{"compound": "NbZnAlGe", "space_group": "I-4m2, #119", "system": "(112) facet", "method": "GGA-PBEsol", "electron work function [eV]": 4.50}
{"compound": "CuAsTe", "space_group": "Pnma, #62", "system": "(011) facet", "method": "r²SCAN", "electron work function [eV]": 5.01}
{"compound": "D022 TaPd3", "space_group": "I4/mmm, #139", "system": "(112) facet", "method": "r²SCAN", "electron work function [eV]": 4.89}
{"compound": "Sc4Nb4F27", "space_group": "I4/mmm, #139", "system": "(001) facet", "method": "r²SCAN", "electron work function [eV]": 5.38}
{"compound": "UPt3", "space_group": "P63/mmc", "system": "(10-13) surface", "method": "GGA-PBEsol", "electron work function [eV]": 4.10}
{"compound": "Mn2Co3Ga", "space_group": "P-3m1, #164", "system": "(10-14) facet", "method": "r²SCAN", "electron work function [eV]": 4.44}
{"compound": "NiPt2Si6", "space_group": "Immm, #71", "system": "(051) facet, no spin", "method": "r²SCAN", "electron work function [eV]": 4.75}
{"compound": "Mg3Si2", "space_group": "P4/mbm, #127", "system": "(211) facet", "method": "r²SCAN", "electron work function [eV]": 3.84}